{"formula": "monoclinic IrLiFr₃O₄", "sg": "C2/c, no. 15", "case": "Mössbauer hyperfine parameters of 193Ir", "xc": "r²SCAN", "nuclear quadrupole splitting of Ir [mm/s]": 7.90, "electric field gradient (EFG) V_zz at iridium nuclei [×10²¹ V/m²]": 51.0, "Ir quadrupolar asymmetry parameter η_Q": 0.14}
{"formula": "orthorhombic Sn₂AuBa", "sg": "Cmcm, no. 63", "case": "Mössbauer hyperfine parameters of 197Au", "xc": "r²SCAN", "nuclear quadrupole splitting of Au [mm/s]": 0.44, "electric field gradient (EFG) V_zz at gold nuclei [×10²¹ V/m²]": 3.67, "Au quadrupolar asymmetry parameter η_Q": 0.96}
{"formula": "cubic Al₂IrTi₃N", "sg": "Fd3̄m, no. 227", "case": "Mössbauer hyperfine parameters of 193Ir", "xc": "r²SCAN", "nuclear quadrupole splitting of Ir [mm/s]": 1.16, "electric field gradient (EFG) V_zz at iridium nuclei [×10²¹ V/m²]": 7.53, "Ir quadrupolar asymmetry parameter η_Q": 0.00}
{"formula": "tetragonal AuPd₃Ni₂", "sg": "P4/mmm, no. 123", "case": "Mössbauer hyperfine parameters of 197Au", "xc": "r²SCAN", "nuclear quadrupole splitting of Au [mm/s]": 0.28, "electric field gradient (EFG) V_zz at gold nuclei [×10²¹ V/m²]": 2.60, "Au quadrupolar asymmetry parameter η_Q": 0.00}
{"formula": "CaRhAuSi2", "sg": "I-4m2", "case": "197Au Mössbauer spectrum", "xc": "r²SCAN", "nuclear quadrupole splitting of Au [mm/s]": 0.35, "electric field gradient (EFG) V_zz at gold nuclei [×10²¹ V/m²]": 3.33, "Au quadrupolar asymmetry parameter η_Q": 0.00}
{"formula": "CdAu2Br8", "sg": "C2/c", "case": "197Au Mössbauer spectrum", "xc": "r2SCAN+rVV10", "nuclear quadrupole splitting of Au [mm/s]": 0.24, "electric field gradient (EFG) V_zz at gold nuclei [×10²¹ V/m²]": 2.12, "Au quadrupolar asymmetry parameter η_Q": 0.56}
{"formula": "triclinic AuY₆Br₁₀", "sg": "P1̄, no. 2", "case": "Mössbauer hyperfine parameters of 197Au", "xc": "r2SCAN+rVV10", "nuclear quadrupole splitting of Au [mm/s]": -0.42, "electric field gradient (EFG) V_zz at gold nuclei [×10²¹ V/m²]": -3.87, "Au quadrupolar asymmetry parameter η_Q": 0.27}
{"formula": "BaAu2Ga6", "sg": "P4/mmm", "case": "197Au Mössbauer spectrum", "xc": "r²SCAN", "nuclear quadrupole splitting of Au [mm/s]": -0.98, "electric field gradient (EFG) V_zz at gold nuclei [×10²¹ V/m²]": -9.27, "Au quadrupolar asymmetry parameter η_Q": 0.00}